HSE06 predicts that N replacing O, plus added H, near the interface of an amorphous Al2O3 layer on amorphous InGaZnO4 (depth in a-InGaZnO4 = 2.7 Å, relative to interface 2) (remark: one site in one model; a metastable level; the glass itself may hold the carrier; this method missed its lab check) has an E(+1/0) − EV, with EV of amorphous InGaZnO4 of 0.94 eV.